Calculated properties

DFT-PBEsol predicts that the band of the Ge-H stretch of GeH bonded to Si (one mode per cell) at the reacting site after the step GeH3* → GeH* + H2(g) (at two bonded surface atoms (Si-GeH3 and Si-H)) on otherwise H-covered Si(110) (1.3 nm² cell) (remark: not checked against measurements; the product may have lower forms; rough, from few k-points) has an absolute IR intensity A per cell (E ∥ surface, both directions summed) of 360 km/mol. rev-vdW-DF2 gives the band of the skeletal bend at CH bonded to two C (mixed with the skeletal bend at C bonded to two C and Si; the 3rd highest in wavenumber of 3 such; one mode per cell) at the reacting site after the step O-H* + SiPh(OMe)3 → O-SiPh(OMe)2* + MeOH on amorphous SiO2 with a surface OH density of 4.1 nm⁻² (cell area 1.5 nm²) (remark: not checked against measurements; one small patch, and a learned potential made the glass; the product may have lower forms) a per-cell infrared absorption intensity for light polarized normal to the surface of 0.4 km/mol.